Simulation summary

Calculations on the zirconium-zinc pair (Zr_Al–Zn_Al) in sapphire (Al2O3) (charge +1, spin 1/2, about C1 symmetry, nucleus: O with 4 Al at 1.88 to 2.04 Å, 2.42 Å from the atom with the most spin) with HSE06 yield an isotropic ¹⁷O hyperfine coupling a of -27.7 MHz, an axial ¹⁷O hyperfine coupling b (A∥ = a + 2b) of -32.6 MHz, a quadrupole coupling eQVzz/h of ¹⁷O of -1.59 MHz, a field-gradient asymmetry η of 0.69, a net spin on the atom (in its Voronoi cell) of 0.189 electrons and a net s spin on the atom (in its PAW sphere) of 0.005 electrons. With HSE06, we obtain for the nitrogen-aluminum pair (N_O–Al_Hf) in polar orthorhombic HfO2 [Pca21] (charge +1, spin 1/2, on the O site with 3 Hf at a mean 2.10 Å, about C1 symmetry, nucleus: O with 1 N at 1.41 Å and 2 Hf at 2.15 to 2.27 Å, 1.41 Å from the atom with the most spin) (remark: the electron may be partly the host's own) an isotropic ¹⁷O hyperfine coupling a of -7.80 MHz, an axial ¹⁷O hyperfine coupling b (A∥ = a + 2b) of -18.8 MHz, a quadrupole coupling eQVzz/h of ¹⁷O of -11.9 MHz, a field-gradient asymmetry η of 0.56, a net spin on the atom (in its Voronoi cell) of 0.096 electrons and a net s spin on the atom (in its PAW sphere) of 0.001 electrons. Calculations on Al on Zr's site next to Ta on Zr's site in monoclinic ZrO2 [P21/c] (charge -1, spin 1/2, about C1 symmetry, nucleus: O with 1 Ta at 2.02 Å and 2 Zr at 2.08 to 2.11 Å, 2.02 Å from the atom with the most spin) with r2SCAN on HSE06 geometries (remark: in a test radical the isotropic part was over 25% off the all-electron value) yield an isotropic ¹⁷O hyperfine coupling a of 0.71 MHz and an axial ¹⁷O hyperfine coupling b (A∥ = a + 2b) of -3.90 MHz. With PBEsol on HSE06 geometries, we obtain for Al on Hf's site next to N on O's site in HfZrO4 [Pc] (polar orthorhombic phase, Hf and Zr in alternate (001) planes, charge +1, spin 1/2, on the O site with 2 Hf and 1 Zr at a mean 2.11 Å, about C1 symmetry, nucleus: O with 2 Zr at 2.03 to 2.15 Å and 1 Hf at 2.09 Å, 2.61 Å from the atom with the most spin) an isotropic ¹⁷O hyperfine coupling a of -8.17 MHz, an axial ¹⁷O hyperfine coupling b (A∥ = a + 2b) of -6.25 MHz, a quadrupole coupling eQVzz/h of ¹⁷O of 1.36 MHz and a net spin on the atom (in its Voronoi cell) of 0.039 electrons.